DFT results

Rh self-diffusion in bulk Rh by RPBE+D4 (remark: the same calculation in r2SCAN missed its lab check) -> vacancy formation energy of Rh 2.63 eV, formation energy E_f of the Rh self-interstitial defect 7.57 eV